DFT results

[harmonic transition-state theory on rev-vdW-DF2] HCOOH* → COOH* + H* on Ru(0001) at a MeCp precoverage of 1.9 nm⁻², slab area 1.59 × 10⁻¹⁴ cm² per cell (remark: this method missed its lab check on clean surfaces' barriers; any barrier to entering the layer is left out): log10(reaction probability per collision from the gas) at 300 °C, site blocking by the layer ignored = 0.0
[harmonic transition-state theory on r2SCAN+rVV10//rev-vdW-DF2] the reaction N2H4* → 2 NH2* on Mo(110) precovered with 5.3 Cl per nm², 1.12 nm² cell (remark: the same calculation in rev-vdW-DF2 missed its lab check on clean surfaces' barriers; the layer rearranges into a higher form than its reference, and a lower one may exist; any barrier to entering the layer is left out): log10(reaction probability per collision from the gas) at 300 °C, site blocking by the layer ignored = 0.0